According to r2SCAN+rVV10, an isolated (10-10)-oriented La2O3 film with 4 cation layers, taken from the hexagonal P-3m1 structure (2×1 slab with H2O adsorbed on both sides, 2 per 48 Å² on each, indexed to a 3.9 × 3.9 × 6.1 Å cell) (remark: not checked against measurements; sensitive to the arrangement of H) has a mean cation q_Bader (cation layer 1 from the higher-E_vac face) of 2.13 e, a mean cation q_Bader (cation layer 2 from the higher-E_vac face) of 2.08 e, a mean cation q_Bader (cation layer 3 from the higher-E_vac face) of 2.08 e and a mean cation q_Bader (cation layer 4 from the higher-E_vac face) of 2.13 e. According to HSE06, N on O's site next to interstitial H in beta-Ga2O3 in C2/m (on the O site with 3 Ga neighbours at a mean 1.87 Å, net spin 1 μB at charge +1 and 0 μB at charge 0, in a metastable form at charge 0) (remark: one charge is never the lowest (negative U); the host also self-traps holes; such values missed their lab check) has a free-to-bound emission linewidth at 0 K (hole capture in charge state 0) of 0.55 eV. At the optB88-vdW//rev-vdW-DF2 level, Ru(Me-amd) adsorbed on Ru(10-15) precovered with 13.3 O per nm² (1.35 nm² cell, Me-amd: N,N'-dimethylacetamidinate) (remark: the same calculation in rev-vdW-DF2 missed its lab check on clean surfaces; the layer rearranges into a higher form than its reference, and a lower one may exist; the search may have missed a lower arrangement of the layer; it binds differently on the clean surface) shows a change in E_ads with respect to the pristine surface (positive = less strongly bound) of 1.62 eV. At the harmonic transition-state theory on RPBE//rev-vdW-DF2 level, the surface step CHC(O)CHC(CH)O* + O* → CHC(O)CC(CH)O* + OH* on the (100) face of iridium shows a log10 of the forward rate coefficient in s⁻¹ per surface site at 200 °C, for unit coverages of the reactants of -3.3, a log10 of the forward rate coefficient in s⁻¹ per surface site at 300 °C, for unit coverages of the reactants of -0.5, a log10 of the forward rate coefficient in s⁻¹ per surface site at 400 °C, for unit coverages of the reactants of 1.6 and a common logarithm of the rate constant of the back reaction in s⁻¹ per site, at 300 °C and unit coverages of -9.0. At the rev-vdW-DF2//r2SCAN+rVV10 level, the reaction 1/2 I2(g) → I(surface) on initially bare Si(111), with adatoms and rest atoms (2×2), after adsorbing 3.9 I per nm² (1.53 nm² cell) (remark: r2SCAN+rVV10 missed its lab check on metals; a rebuilt layer, which a real surface needn't reach) shows a mean ΔE_rxn from zero up to this coverage of -1.86 eV and a mean ΔE_rxn from 2.6 nm⁻² up to this coverage of -1.79 eV. According to PBEsol on rescaled r2SCAN geometries, the V_Co–I complex in CoSi in P213 (I coordinated by 6 Co and 7 Si, one Si displaced from its site onto the Co sublattice, vacancy formation energy included, I referenced to I2 gas and removed Co to elemental Co) (remark: not checked against measurements) has an E_sol (no ZPE) of 9.02 eV and an impurity solution energy after r2SCAN zero-point correction of 9.06 eV. According to HSE06, a platinum interstitial (Pt_i) in alpha-GaN (charge +1, spin 1/2, about C1 symmetry, nucleus: Ga with 4 N at 1.89 to 2.05 Å and 1 Pt at 2.48 Å, 2.48 Å from the atom with the most spin) has a nuclear quadrupole coupling constant (NQCC) of gallium-69 of -30.4 MHz, a ηQ of 0.86, a site spin magnetisation (Voronoi-cell integration) of 0.001 electrons, a s-orbital spin population in the atom's PAW sphere of -0.005 electrons, a site-projected net spin of p character (PAW sphere) of -0.010 electrons and an integrated d spin density inside the atomic PAW sphere of 0.012 electrons. At the PBEsol ΔSCF on r2SCAN+rVV10 geometries level, an N atom (in NO2; bonded to 2 O) of reacted HNO3 (split into NO2 (on Cu) and OH (on Cu)) on pristine copper (111) substrate (1.14 nm⁻² coverage) (remark: other products may be lower) shows a N 1s BE (vs. EF, one-point calibration to experiment) of 400.65 eV. According to transition-state theory on HSE06-D3(BJ)//r2SCAN+rVV10, the reaction N-H* + Sn(iPr)(NMe2)3 → N-Sn(iPr)(NMe2)2* + HNMe2 (first ligand exchange) on β-Si3N4(0001) slab with 6.0 NH2 and 6.0 NH surface sites per nm² (simulation box cross-sectional area: 1.50 nm2) (remark: r2SCAN+rVV10 missed its lab check on barriers) has a base-10 logarithm of the forward reaction rate constant (s⁻¹) from the adsorbed complex at 100 °C of -1.7, a base-10 logarithm of the forward reaction rate constant (s⁻¹) from the adsorbed complex at 200 °C of 1.3, a base-10 logarithm of the forward reaction rate constant (s⁻¹) from the adsorbed complex at 300 °C of 3.3 and a base-10 logarithm of the forward reaction rate constant (s⁻¹) from the adsorbed complex at 400 °C of 4.6. According to HSE06 on r2SCAN geometries, an Sr atom inserted into amorphous Si2N2O (q = +2, midgap Fermi level, mean over the most stable site in each supercell) (remark: not checked against measurements; a learned potential made the glass; the guest binds to a flaw of the glass in some cells) has an E_sol vs. isolated Sr atom of -3.34 eV. According to PBEsol on HSE06 geometries, a complex of a sulfur-on-oxygen substitution and a missing oxygen atom (S_O–V_O) in m-HfO2 (charge +1, spin 1/2, on the O site with 3 Hf at a mean 2.08 Å and the O site with 3 Hf at a mean 2.08 Å, about C1 symmetry, nucleus: Hf with 6 O at 2.04 to 2.22 Å, with the most spin) (remark: hardly checked against measurements for such a metal; the orbital term is left out, and may be large; the isotropic part lacks core polarization) has a ¹⁷⁷Hf isotropic hyperfine parameter a_iso of 87.4 MHz and a ¹⁷⁷Hf anisotropic hyperfine parameter b (A∥ = a + 2b) of 10.8 MHz. At the HSE06 level, a C dangling bond (backed by three Si, a C adatom over a second-layer C) with added H near the interface of nitrided SiO2 on the polar faces of 4H-SiC (0.4 Å into the amorphous SiO2 from interface 1, the Si face, (0001), of 4H-SiC against nitrided SiO2) (remark: one site in one model; a lower structure may be missing; a nearby site is lower; a lower state of another sort isn't counted; this method missed its lab check) shows an Eb(H) (free-atom reference, EF = EV of 4H-SiC, positive if bound) of 2.38 eV. According to HSE06 on r2SCAN+rVV10 geometries, 2H-MoS2 (P63/mmc) with P on 1.56% of the S sites (5.8×10²⁰ cm⁻³) (bulk layered crystal, periodic array of neutral dopants, at the undoped r2SCAN+rVV10 lattice, no spin-orbit coupling) (remark: this method missed its lab check) has an optical effective mass of the valence-band holes of 0.809 m_0 and a Drude plasma frequency of 0.991 eV. According to harmonic transition-state theory on RPBE//rev-vdW-DF2, the reaction Al(C2H5)3Cl* + RuCl3* → Al(C2H5)2Cl* + Ru(C2H5)Cl3* on the Al/Ru-terminated RuAl(110) surface (remark: the barrier may be far too high, as the path may not begin at the reactant's lowest pose; no saddle, as the path falls straight to the products) has a common logarithm of the rate constant of the back reaction in s⁻¹ per site, at 300 °C and unit coverages of -2.0. According to r2SCAN on HSE06 geometries, B on C's site next to P on Si's site in 4H-SiC in P63mc (4H polytype, charge +1, spin 1/2, on the quasi-cubic site of C and the quasi-cubic site of Si, about C1 symmetry, nucleus: Si with 3 C at 1.88 to 1.90 Å and 1 B at 1.95 Å, 1.95 Å from the atom with the most spin) (remark: the isotropic part lacks core polarization) has an isotropic ²⁹Si hyperfine parameter A_iso of 18.5 MHz and an axial component b of the ²⁹Si hyperfine tensor (A∥ = a + 2b) of 0.50 MHz. According to RPBE//rev-vdW-DF2, SiH3CH3 adsorbed on a silicon-terminated C54 TiSi2(111) surface already carrying 10.3 CH3 per square nanometer (slab area 1.36 × 10⁻¹⁴ cm² per cell) (remark: the same calculation in rev-vdW-DF2 missed its lab check on clean surfaces; the surface itself rearranges; the layer rearranges into a lower form than its reference; the layer has a lower arrangement that the search missed; may include a further rebuilding of the surface) has an adsorption energy E_ads (negative = bound) of 0.14 eV. According to rev-vdW-DF2, the surface step Rh(hfac)* → Rh* + hfac* on Rh(100) (hfac: hexafluoroacetylacetonate) has a TS Rh···O distance (bond cleavage) of 2.92 angstrom, a magnitude of the imaginary frequency at the transition state in the rigid-slab approximation of 29 cm^-1, a total net Bader charge of the adsorbed species in the TS geometry of -1.09 e and a zero-point vibrational energy correction to the forward reaction barrier of -0.01 eV. According to r2SCAN on HSE06 geometries, Pd on Si's site in zinc-blende SiGe in F-43m (an ordered alloy, charge +1, spin 1/2, about C3v symmetry, nucleus: Si with 4 Ge at 2.40 Å, 5.99 Å from the atom with the most spin, mean of 3 alike) (remark: sensitive to the k-mesh; the isotropic part lacks core polarization) has an isotropic ²⁹Si hyperfine parameter A_iso of -9.88 MHz and an axial component b of the ²⁹Si hyperfine tensor (A∥ = a + 2b) of -1.91 MHz. According to harmonic transition-state theory on rev-vdW-DF2, the reaction MoCp(CO)2(NO)* → Mo(cyclo[CCHCHCHCH])(CO)2(NO)* + H* on Mo(110) precovered with 11.4 O per nm² (slab area 1.75 × 10⁻¹⁴ cm² per cell) (remark: this method missed its lab check on clean surfaces' barriers; the layer rearranges into a higher form than its reference, and a lower one may exist; the layer has a lower arrangement that the search missed; may be too fast, as any rise to the separated fragments isn't counted) has a base-10 logarithm of the forward reaction rate constant in s⁻¹ at 200 °C of -0.1, a base-10 logarithm of the forward reaction rate constant in s⁻¹ at 300 °C of 2.2 and a base-10 logarithm of the forward reaction rate constant in s⁻¹ at 400 °C of 3.9. According to DD-PBE0 on HSE06 geometries, F on O's site next to N on O's site in θ-Al2O3 in C2/m (charge +1, spin 1/2, on the O site with 3 Al at a mean 1.83 Å and the O site with 3 Al at a mean 1.79 Å, about C1 symmetry, nucleus: Al with 4 O at 1.86 to 1.99 Å and 1 N at 1.88 Å, 1.88 Å from the atom with the most spin) has a site spin magnetisation (Voronoi-cell integration) of 0.000 electrons. At the optB86b-vdW on r2SCAN geometries level, a rhenium-on-ruthenium substitution (Re_Ru) in RuTi in Pm-3m (remark: not checked against measurements) shows a dissolution energy of Re with elemental bulk Re and Ru as reference states of 0.41 eV. According to PBEsol on HSE06 geometries, Al on Zr's site next to Ta on Hf's site in HfZrO4 in Pc (polar orthorhombic phase, Hf and Zr in alternate (001) planes, charge +1, spin 1/2, about C1 symmetry, nucleus: Zr with 7 O at 2.04 to 2.30 Å, 3.67 Å from the atom with the most spin) (remark: a lower, rearranged state exists) has a site spin magnetisation (Voronoi-cell integration) of 0.000 electrons. According to rev-vdW-DF2//r2SCAN+rVV10, the ligand transfer F* + Ga(CH3)3 → CH3* + GaF(CH3)2, which hands CH3 to a top Ga atom (originally bonded to 5 F) on five-coordinate site of GaF3(01-12) (periodic surface cell, 2.01 nm² in area) (remark: r2SCAN+rVV10 missed its lab check on barriers; a more strongly bound state lies off this path; no saddle was found) has an overall activation energy with desorption included, taken as the largest climb from any state to a later one of 1.89 eV. At the HISS level, a cobalt-on-titanium substitution (Co_Ti) in rutile TiO2 in P42/mnm (total spin moment of 4 μB in the -1 charge state and 3 μB in the -2 charge state) (remark: the spin is unsure; depends on the cell's size; this method missed its lab check) shows an ε(1-/2-) − Ev of 1.59 eV and an Ec − ε(1-/2-) of 2.57 eV. At the HSE06 on r2SCAN geometries level, an In atom (bonded to 6 O; 3.42 Å from the defect) at an O vacancy (charge +2; the missing O was bonded to 1 In, 1 Ga and 1 Zn; nearest metals In at 2.1 Å, Ga at 2.1 Å, Zn at 2.4 Å, In at 3.2 Å and Ga at 3.3 Å) in a-In–Ga–Zn–O with cation ratio In:Ga:Zn = 3:1:1 (remark: such values missed their lab check, which had only other elements; a learned potential made the glass; the sign means little, as η is near 1) shows a ¹¹⁵In nuclear quadrupole coupling constant (C_Q) of 150 MHz. According to ωB97M-V//ωB97X-D3(BJ), the gas-phase dissociative electron attachment e⁻ + Pt(OH)(hfac) → Pt(OH)⁻ + hfac (hfac: hexafluoroacetylacetonato) (remark: not checked against measurements) has a thermodynamic threshold (T = 0 K) of 1.83 eV. At the ωB97X-D3(BJ) level, gaseous Hf((CH3)3CNH)(N(CH3)2)3 shows a μ_tot of 0.17 D. According to LAK on r2SCAN geometries, an O atom (bonded to 1 In and 2 Zn at 1.92 to 2.05 Å) in a-In–Ga–Zn–O with cation ratio In:Ga:Zn = 1:3:2 (defect-free, melt-quenched sample 6) (remark: such values missed their lab check; a learned potential made the glass) has a ¹⁷O NMR quadrupolar coupling parameter C_Q of 4.36 MHz. According to RPBE//r2SCAN+rVV10, the reaction HCl(g) → HCl(surface, split or whole) on HCl/GeO2(110) (rutile, 3.7 molecules nm⁻² adsorbed on the clean surface) (periodic surface cell, 1.07 nm² in area) (remark: not checked against measurements; sensitive to the slab's thickness) has a mean ΔE_rxn from zero up to this coverage of -0.68 eV and a mean ΔE_rxn from 2.8 nm⁻² up to this coverage of -0.03 eV. At the r²SCAN level, a complex of a germanium-on-yttrium substitution and the oxygen self-interstitial (Ge_Y–O_i) in cubic Y2O3 (charge +2, C1 symmetry, local vibrational mode: the only one found about its light atoms, mainly a stretch of O-O) (remark: its lab check passed, but had no case like this) shows a harmonic vibrational wavenumber of 890 cm^-1, a harmonic LVM frequency with the defect's ¹⁶O replaced by ¹⁸O of 867 cm^-1 and a localized-mode frequency in the harmonic approximation with an O at 1.43 Å from the defect's O labeled as ¹⁸O rather than ¹⁶O of 866 cm^-1. According to r2SCAN on r2SCAN+rVV10 geometries, a Si atom (in I2Si; bonded to 2 I, and to 2 O of the surface) of the adsorbed product of the step O-H* + O-SiI3* → (O)2SiI2* + HI (earlier: SiI4 binds at O-H and loses I as HI) on OH-terminated amorphous SiO2 (4.1 OH nm⁻²) (0.69 nm⁻² coverage) (remark: one small patch, and a learned potential made the glass; the surface is metastable, as it has a lower form; the product may have lower forms) has a ground-state Bader charge of Si of 2.70 e, a final-state Bader charge of Si, including the core-hole charge of 1.86 e and a gain in QTAIM electron population of the adsorbate due to the core hole (exaggerates the charge transfer) of 0.39. At the harmonic transition-state theory on r2SCAN+rVV10//rev-vdW-DF2 level, CH3CHNCH3* → CH3CNCH3* + H* on Co/Si-terminated CoSi2(110) (remark: the same calculation in rev-vdW-DF2 missed its lab check on barriers) shows a base-10 logarithm of the forward reaction rate constant in s⁻¹ at 200 °C of 10.3, a base-10 logarithm of the forward reaction rate constant in s⁻¹ at 300 °C of 10.8, a base-10 logarithm of the forward reaction rate constant in s⁻¹ at 400 °C of 11.1, a common logarithm of the rate constant of the back reaction in s⁻¹ per site, at 300 °C and unit coverages of 7.7 and a log10 of the reactive sticking coefficient at 300 °C of 0.0.